Computed values

GGA-PBEsol predicts that perovskite CaTiO₃:Zr (3 Zr_Ti per 8 f.u.) (one quasi-random cell, stress-free, space group P1, pseudocubic axes a ≤ b ≤ c) (remark: the same calculation in r2SCAN+rVV10 missed its lab check; the cell is polar, so this may be a frozen ferroelectric's response) has a frequency of the a-polarised soft phonon of 78 cm^-1, a soft TO mode frequency for E ∥ b of 107 cm^-1, a soft-mode wavenumber along c of 212 cm^-1, a soft-mode fraction of the ionic dielectric constant along a of 0.13, a soft-mode fraction of the ionic dielectric tensor component ε_ion,bb of 0.17 and a ratio of the soft-mode dielectric strength to the ionic permittivity along c of 0.12.
LDA gives Ti-site co-substituted SrTiO₃ perovskite (1 Y + 1 Ta, 8-f.u. cell) (lowest arrangement found, stress-free, space group P1, pseudocubic axes a ≤ b ≤ c) (remark: the same calculation in r2SCAN+rVV10 missed its lab check; the cell is polar, so this may be a frozen ferroelectric's response; omits the quantum motion that keeps real SrTiO3 non-polar) a frequency of the a-polarised soft phonon of 60 cm^-1, a soft TO mode frequency for E ∥ b of 198 cm^-1, a soft-mode wavenumber along c of 153 cm^-1, a soft-mode fraction of the ionic dielectric constant along a of 0.14, a soft-mode fraction of the ionic dielectric tensor component ε_ion,bb of 0.23 and a ratio of the soft-mode dielectric strength to the ionic permittivity along c of 0.19.
GGA-PBEsol predicts that the anatase polymorph of TiO₂ ((101) film at -2% biaxial strain, space group C2/m, the ideal anatase cell's axes) (remark: the same calculation in r2SCAN+rVV10 missed its lab check; r2SCAN+rVV10 missed a lab check of how strain shifts anatase's soft mode) has a frequency of the a-polarised soft phonon of 200 cm^-1, a soft TO mode frequency for E ∥ b of 266 cm^-1, a soft-mode wavenumber along c of 342 cm^-1, a soft-mode fraction of the ionic dielectric constant along a of 0.85, a soft-mode fraction of the ionic dielectric tensor component ε_ion,bb of 0.66 and a ratio of the soft-mode dielectric strength to the ionic permittivity along c of 0.94.
GGA-PBEsol predicts that TiO₂ (anatase, 12 f.u.) with 1 of the Ti sites occupied by Pb and 1 of the O sites vacant (lowest arrangement found, stress-free, space group P1, the ideal anatase cell's axes a ≤ b) (remark: the same calculation in r2SCAN+rVV10 missed its lab check; the anatase cell is partly reconstructed) has a frequency of the a-polarised soft phonon of 251 cm^-1, a soft TO mode frequency for E ∥ b of 254 cm^-1, a soft-mode wavenumber along c of 335 cm^-1, a soft-mode fraction of the ionic dielectric constant along a of 0.12, a soft-mode fraction of the ionic dielectric tensor component ε_ion,bb of 0.21 and a ratio of the soft-mode dielectric strength to the ionic permittivity along c of 0.09.
r2SCAN+rVV10 predicts that anatase-phase TiO₂ in which 1 Pb and 2 Ta replace Ti atoms in a cell of 8 formula units (lowest arrangement found, stress-free, space group P2, the ideal anatase cell's axes a ≤ b) (remark: this method missed its lab check; functionals disagree on how polar it is) has a frequency of the a-polarised soft phonon of 115 cm^-1, a soft TO mode frequency for E ∥ b of 115 cm^-1, a soft-mode wavenumber along c of 254 cm^-1, a soft-mode fraction of the ionic dielectric constant along a of 0.10, a soft-mode fraction of the ionic dielectric tensor component ε_ion,bb of 0.10 and a ratio of the soft-mode dielectric strength to the ionic permittivity along c of 0.32.
GGA-PBEsol predicts that lanthanum-doped TiO₂ anatase with interstitial lithium (2 La in place of Ti and 2 Li_int in 8 formula units) (lowest arrangement found, stress-free, space group P-1, the ideal anatase cell's axes a ≤ b) (remark: the same calculation in r2SCAN+rVV10 missed its lab check; the anatase cell is partly reconstructed) has a frequency of the a-polarised soft phonon of 105 cm^-1, a soft TO mode frequency for E ∥ b of 171 cm^-1, a soft-mode wavenumber along c of 139 cm^-1, a soft-mode fraction of the ionic dielectric constant along a of 0.11, a soft-mode fraction of the ionic dielectric tensor component ε_ion,bb of 0.23 and a ratio of the soft-mode dielectric strength to the ionic permittivity along c of 0.13.
GGA-PBEsol gives a CaTiO₃-based perovskite alloy with 6 La on the Ca sublattice and 6 Al on the Ti sublattice per 8 formula units (one quasi-random cell, stress-free, space group Amm2, pseudocubic axes a ≤ b ≤ c) (remark: the same calculation in r2SCAN+rVV10 missed its lab check) a frequency of the a-polarised soft phonon of 159 cm^-1, a soft TO mode frequency for E ∥ b of 152 cm^-1, a soft-mode wavenumber along c of 152 cm^-1, a soft-mode fraction of the ionic dielectric constant along a of 0.53, a soft-mode fraction of the ionic dielectric tensor component ε_ion,bb of 0.29 and a ratio of the soft-mode dielectric strength to the ionic permittivity along c of 0.29.
r2SCAN+rVV10 predicts that rutile TiO₂ codoped with 1 Be_Ti and 2 Ta_Ti per 8 f.u. (lowest arrangement found, stress-free, space group Cm, the ideal rutile cell's axes a ≤ b) (remark: this method missed its lab check; the rutile cell is partly reconstructed; the cell is polar, so this may be a frozen ferroelectric's response; undoped rutile TiO2 comes out much too soft) has a frequency of the a-polarised soft phonon of 92 cm^-1, a soft TO mode frequency for E ∥ b of 112 cm^-1, a soft-mode wavenumber along c of 206 cm^-1, a soft-mode fraction of the ionic dielectric constant along a of 0.10, a soft-mode fraction of the ionic dielectric tensor component ε_ion,bb of 0.67 and a ratio of the soft-mode dielectric strength to the ionic permittivity along c of 0.20.
r2SCAN+rVV10 gives CdTiO₃ in its perovskite form (stress-free, space group Pna21, pseudocubic axes a ≤ b ≤ c) (remark: this method missed its lab check; the cell is polar, so this may be a frozen ferroelectric's response) a frequency of the a-polarised soft phonon of 77 cm^-1, a soft TO mode frequency for E ∥ b of 77 cm^-1, a soft-mode wavenumber along c of 103 cm^-1, a soft-mode fraction of the ionic dielectric constant along a of 0.32, a soft-mode fraction of the ionic dielectric tensor component ε_ion,bb of 0.32 and a ratio of the soft-mode dielectric strength to the ionic permittivity along c of 0.30.
LDA predicts that a TiO₂/SnO₂ superlattice (rutile phase, (100) stacking) (5 and 1 cation planes in turn, stress-free, space group P2/m, the ideal rutile cell's axes) (remark: the same calculation in r2SCAN+rVV10 missed its lab check; the rutile cell can't hold a distortion that may lower it; functionals disagree on whether it's polar; undoped rutile TiO2 comes out much too soft) has a frequency of the a-polarised soft phonon of 184 cm^-1, a soft TO mode frequency for E ∥ b of 157 cm^-1, a soft-mode wavenumber along c of 51 cm^-1, a soft-mode fraction of the ionic dielectric constant along a of 0.20, a soft-mode fraction of the ionic dielectric tensor component ε_ion,bb of 0.56 and a ratio of the soft-mode dielectric strength to the ionic permittivity along c of 0.65.
GGA-PBEsol predicts that LaAlO₃ in its perovskite form (stress-free, space group Imma, pseudocubic axes a ≤ b ≤ c) (remark: the same calculation in r2SCAN+rVV10 missed its lab check) has a frequency of the a-polarised soft phonon of 175 cm^-1, a soft TO mode frequency for E ∥ b of 166 cm^-1, a soft-mode wavenumber along c of 166 cm^-1, a soft-mode fraction of the ionic dielectric constant along a of 0.78, a soft-mode fraction of the ionic dielectric tensor component ε_ion,bb of 0.44 and a ratio of the soft-mode dielectric strength to the ionic permittivity along c of 0.44.
GGA-PBEsol gives anatase TiO₂:Sn (1 Sn_Ti per 8 f.u.) ((001) film at 0% biaxial strain, space group P-42m, the ideal anatase cell's axes a ≤ b) (remark: the same calculation in r2SCAN+rVV10 missed its lab check; r2SCAN+rVV10 missed a lab check of how strain shifts anatase's soft mode) a frequency of the a-polarised soft phonon of 113 cm^-1, a soft TO mode frequency for E ∥ b of 113 cm^-1, a soft-mode wavenumber along c of 294 cm^-1, a soft-mode fraction of the ionic dielectric constant along a of 0.21, a soft-mode fraction of the ionic dielectric tensor component ε_ion,bb of 0.21 and a ratio of the soft-mode dielectric strength to the ionic permittivity along c of 0.34.
r2SCAN+rVV10 gives perovskite-phase SrHfO₃ with 2 nitrogen substituted for oxygen and 1 oxygen vacancy for every 8 formula units (lowest arrangement found, stress-free, space group P1, pseudocubic axes a ≤ b ≤ c) (remark: this method missed its lab check) a frequency of the a-polarised soft phonon of 253 cm^-1, a soft TO mode frequency for E ∥ b of 198 cm^-1, a soft-mode wavenumber along c of 251 cm^-1, a soft-mode fraction of the ionic dielectric constant along a of 0.14, a soft-mode fraction of the ionic dielectric tensor component ε_ion,bb of 0.17 and a ratio of the soft-mode dielectric strength to the ionic permittivity along c of 0.10.
LDA predicts that perovskite SrTiO3 ((110) film clamped to the lattice of SrMoO3, space group Cc, pseudocubic axes a ≤ b) (remark: the same calculation in r2SCAN+rVV10 missed its lab check; the cell is polar, so this may be a frozen ferroelectric's response; r2SCAN+rVV10 missed a lab check of how strain shifts anatase's soft mode; omits the quantum motion that keeps real SrTiO3 non-polar) has a frequency of the a-polarised soft phonon of 72 cm^-1, a soft TO mode frequency for E ∥ b of 72 cm^-1, a soft-mode wavenumber along c of 29 cm^-1, a soft-mode fraction of the ionic dielectric constant along a of 0.63, a soft-mode fraction of the ionic dielectric tensor component ε_ion,bb of 0.56 and a ratio of the soft-mode dielectric strength to the ionic permittivity along c of 0.49.
r2SCAN+rVV10 predicts that barium-doped TiO₂ anatase with interstitial hydrogen (1 Ba in place of Ti and 2 H_int in 8 formula units) (lowest arrangement found, stress-free, space group Cm, the ideal anatase cell's axes a ≤ b) (remark: this method missed its lab check) has a frequency of the a-polarised soft phonon of 174 cm^-1, a soft TO mode frequency for E ∥ b of 242 cm^-1, a soft-mode wavenumber along c of 278 cm^-1, a soft-mode fraction of the ionic dielectric constant along a of 0.21, a soft-mode fraction of the ionic dielectric tensor component ε_ion,bb of 0.50 and a ratio of the soft-mode dielectric strength to the ionic permittivity along c of 0.15.
r2SCAN+rVV10 gives a SrTiO₃-based perovskite alloy with 2 La on the Sr sublattice and 2 Sc on the Ti sublattice per 8 formula units (one quasi-random cell, stress-free, space group Cc, pseudocubic axes a ≤ b ≤ c) (remark: this method missed its lab check; the cell is polar, so this may be a frozen ferroelectric's response; omits the quantum motion that keeps real SrTiO3 non-polar) a frequency of the a-polarised soft phonon of 144 cm^-1, a soft TO mode frequency for E ∥ b of 144 cm^-1, a soft-mode wavenumber along c of 136 cm^-1, a soft-mode fraction of the ionic dielectric constant along a of 0.18, a soft-mode fraction of the ionic dielectric tensor component ε_ion,bb of 0.18 and a ratio of the soft-mode dielectric strength to the ionic permittivity along c of 0.13.
r2SCAN+rVV10 gives rutile TiO2 ((111) film strained 25% of the way to the lattice of WO2, space group C2/c, the ideal rutile cell's axes a ≤ b) (remark: this method missed its lab check; r2SCAN+rVV10 missed a lab check of how strain shifts anatase's soft mode; undoped rutile TiO2 comes out much too soft) a frequency of the a-polarised soft phonon of 96 cm^-1, a soft TO mode frequency for E ∥ b of 96 cm^-1, a soft-mode wavenumber along c of 82 cm^-1, a soft-mode fraction of the ionic dielectric constant along a of 0.26, a soft-mode fraction of the ionic dielectric tensor component ε_ion,bb of 0.26 and a ratio of the soft-mode dielectric strength to the ionic permittivity along c of 0.34.
LDA gives beryllium-doped TiO₂ anatase with interstitial hydrogen (1 Be in place of Ti and 2 H_int in 8 formula units) (lowest arrangement found, stress-free, space group P1, the ideal anatase cell's axes a ≤ b) (remark: the same calculation in r2SCAN+rVV10 missed its lab check) a frequency of the a-polarised soft phonon of 242 cm^-1, a soft TO mode frequency for E ∥ b of 229 cm^-1, a soft-mode wavenumber along c of 287 cm^-1, a soft-mode fraction of the ionic dielectric constant along a of 0.12, a soft-mode fraction of the ionic dielectric tensor component ε_ion,bb of 0.25 and a ratio of the soft-mode dielectric strength to the ionic permittivity along c of 0.17.
r2SCAN+rVV10 gives TiO₂ in the rutile structure with Ga on 2 of the Ti sites and Li on 2 of the interstitial sites in 8 formula units (lowest arrangement found, stress-free, space group C2, the ideal rutile cell's axes a ≤ b) (remark: this method missed its lab check; functionals give different forms of the rutile cell; undoped rutile TiO2 comes out much too soft) a frequency of the a-polarised soft phonon of 152 cm^-1, a soft TO mode frequency for E ∥ b of 152 cm^-1, a soft-mode wavenumber along c of 125 cm^-1, a soft-mode fraction of the ionic dielectric constant along a of 0.11, a soft-mode fraction of the ionic dielectric tensor component ε_ion,bb of 0.14 and a ratio of the soft-mode dielectric strength to the ionic permittivity along c of 0.20.
LDA gives rutile TiO₂ with 4 F_O and 1 V_Ti per 16-f.u. cell (lowest arrangement found, stress-free, space group P1, the ideal rutile cell's axes a ≤ b) (remark: the same calculation in r2SCAN+rVV10 missed its lab check; the cell is polar, so this may be a frozen ferroelectric's response; undoped rutile TiO2 comes out much too soft) a frequency of the a-polarised soft phonon of 81 cm^-1, a soft TO mode frequency for E ∥ b of 78 cm^-1, a soft-mode wavenumber along c of 80 cm^-1, a soft-mode fraction of the ionic dielectric constant along a of 0.12, a soft-mode fraction of the ionic dielectric tensor component ε_ion,bb of 0.21 and a ratio of the soft-mode dielectric strength to the ionic permittivity along c of 0.20.
GGA-PBEsol gives rutile TiO₂ with 2 Ga_Ti and 1 V_O per 8-f.u. cell (lowest arrangement found, (001) film at 0% biaxial strain, space group P1, the ideal rutile cell's axes a ≤ b) (remark: the same calculation in r2SCAN+rVV10 missed its lab check; functionals disagree on whether it's polar; the cell is polar, so this may be a frozen ferroelectric's response; r2SCAN+rVV10 missed a lab check of how strain shifts anatase's soft mode; undoped rutile TiO2 comes out much too soft) a frequency of the a-polarised soft phonon of 61 cm^-1, a soft TO mode frequency for E ∥ b of 61 cm^-1, a soft-mode wavenumber along c of 135 cm^-1, a soft-mode fraction of the ionic dielectric constant along a of 0.16, a soft-mode fraction of the ionic dielectric tensor component ε_ion,bb of 0.35 and a ratio of the soft-mode dielectric strength to the ionic permittivity along c of 0.23.
LDA gives rutile TiO2 with 1 Dy for Ti and 1 F for O in 8 formula units (lowest arrangement found, stress-free, space group Cm, the ideal rutile cell's axes a ≤ b) (remark: the same calculation in r2SCAN+rVV10 missed its lab check; the cell is polar, so this may be a frozen ferroelectric's response; its symmetry isn't settled; undoped rutile TiO2 comes out much too soft) a frequency of the a-polarised soft phonon of 8 cm^-1, a soft TO mode frequency for E ∥ b of 8 cm^-1, a soft-mode wavenumber along c of 117 cm^-1, a soft-mode fraction of the ionic dielectric constant along a of 0.60, a soft-mode fraction of the ionic dielectric tensor component ε_ion,bb of 0.60 and a ratio of the soft-mode dielectric strength to the ionic permittivity along c of 0.18.
r2SCAN+rVV10 gives perovskite SrTiO₃:Sn (4 Sn_Ti per 8 f.u.) (one quasi-random cell, stress-free, space group Cc, pseudocubic axes a ≤ b ≤ c) (remark: this method missed its lab check; the cell is polar, so this may be a frozen ferroelectric's response; omits the quantum motion that keeps real SrTiO3 non-polar) a frequency of the a-polarised soft phonon of 35 cm^-1, a soft TO mode frequency for E ∥ b of 233 cm^-1, a soft-mode wavenumber along c of 233 cm^-1, a soft-mode fraction of the ionic dielectric constant along a of 0.15, a soft-mode fraction of the ionic dielectric tensor component ε_ion,bb of 0.10 and a ratio of the soft-mode dielectric strength to the ionic permittivity along c of 0.10.
r2SCAN+rVV10 predicts that Ruddlesden-Popper-type Ca₃Zr₂O₇ ((001) film at +2% biaxial strain, space group Cmc21, the ideal Ruddlesden-Popper cell's axes a ≤ b) (remark: this method missed its lab check; r2SCAN+rVV10 missed a lab check of how strain shifts anatase's soft mode) has a frequency of the a-polarised soft phonon of 180 cm^-1, a soft TO mode frequency for E ∥ b of 180 cm^-1, a soft-mode wavenumber along c of 90 cm^-1, a soft-mode fraction of the ionic dielectric constant along a of 0.19, a soft-mode fraction of the ionic dielectric tensor component ε_ion,bb of 0.19 and a ratio of the soft-mode dielectric strength to the ionic permittivity along c of 0.15.